r²SCAN predicts that a defect pair of a S substitutional on O and a Mg substitutional on Si (S_O–Mg_Si) in low quartz (silica) (charge +2, C1 symmetry, local vibrational mode: the only one, mainly a stretch of O-S, in a phonon gap) (remark: its lab check passed, but had no case like this; may lie within the host's longitudinal optical band) has a harmonic vibrational frequency of 901 cm-1 and a harmonic LVM frequency with the defect's S as S-34 instead of S-32 of 897 cm-1.
GGA-PBEsol gives the band of the bend of OH bonded to two Hf (the highest in wavenumber of 5 such; one mode per cell) at the reacting site before the step O-HfCl3* + H2O → O-HfCl2(OH)* + HCl (earlier: HfCl4 binds at O-H and loses Cl as HCl) on amorphous HfO2 with a surface OH density of 6.7 nm⁻² (supercell cross-section 1.2 nm²) (remark: such values missed their lab check in r2SCAN+rVV10; one small patch, and a learned potential made the glass) a harmonic frequency of 1299 cm-1.